Calculated properties

With r²SCAN, we obtain for the thortveitite-type Zn2V2O7(110) surface a DFT-r2SCAN H2O adsorption energy of -0.84 eV, a DFT-r2SCAN NH3 adsorption energy of -0.99 eV and a H2O adsorption energy minus NH3 adsorption energy with the r2SCAN meta-GGA functional of 0.15 eV.